DFT results

Task: estimate the rVV10 result for ordered Zr0.5Ti0.5Te2 (space group No. 12) (under uniaxial strain of +2.4% in the [100] direction).
Answer: maximum distance from Zr to its first-shell neighbors 2.918 Å and ⟨ε⊥⟩ -0.526 %

Task: estimate the r2SCAN result for Zr2Cu (space group No. 12) (at 7.5 GPa).
Answer: maximum distance from Zr to its first-shell neighbors 3.248 Å and dilatation ΔV/V -6.026 %

Task: estimate the r2SCAN result for ZnCoZr (space group No. 63) (under uniaxial strain of -1.6% in the [001] direction).
Answer: maximum distance from Zr to its first-shell neighbors 3.300 Å and ⟨ε⊥⟩ 0.526 %

Task: estimate the r²SCAN+D3(BJ) result for SnTi2ZrS8 (space group No. 10) (+1.5% (001) biaxial strain).
Answer: maximum distance from Zr to its first-shell neighbors 2.589 Å and perpendicular strain ε⊥ along the (001) normal -0.864 %

Q: What does r2SCAN give for ordered Zr0.25Ti0.75Si (space group No. 8) (under uniaxial strain of +1% in the [100] direction)?
A: The maximum distance from Zr to its first-shell neighbors is 2.883 Å and the ⟨ε⊥⟩ is -0.255 %.

Q: What does r2SCAN give for ordered Hf0.2Zr0.8 (space group No. 71) (-2% (010) biaxial strain)?
A: The maximum distance from Zr to its first-shell neighbors is 3.315 Å and the perpendicular strain ε⊥ along the (010) normal is 1.317 %.

Q: What does r2SCAN give for Cu2ZrTe3 (space group C2/m) (at 4 GPa)?
A: The maximum distance from Zr to its first-shell neighbors is 3.035 Å and the dilatation ΔV/V is -7.373 %.

Task: estimate the r2SCAN result for Ti2ZrO6 (space group No. 8) (at 7.5 GPa).
Answer: maximum distance from Zr to its first-shell neighbors 2.317 Å and dilatation ΔV/V -3.861 %

Task: estimate the r²SCAN+D3(BJ) result for ZrHfSe2Te2 (space group No. 8) (-1.5% (100) biaxial strain).
Answer: maximum distance from Zr to its first-shell neighbors 2.896 Å and perpendicular strain ε⊥ along the (100) normal 0.762 %

Task: estimate the r2SCAN result for ZrSi2 (space group Cmcm) (-2% biaxial strain in the (001) plane).
Answer: maximum distance from Zr to its first-shell neighbors 2.918 Å and perpendicular strain ε⊥ along the (001) normal 1.095 %

Task: estimate the r2SCAN result for ZrPbO3 (space group No. 11) (at 8 GPa).
Answer: maximum distance from Zr to its first-shell neighbors 2.283 Å and dilatation ΔV/V -6.346 %

Task: estimate the r2SCAN result for Zr4CN (space group Cmmm) (+2% biaxial strain in the (010) plane).
Answer: maximum distance from Zr to its first-shell neighbors 2.338 Å and perpendicular strain ε⊥ along the (010) normal -1.214 %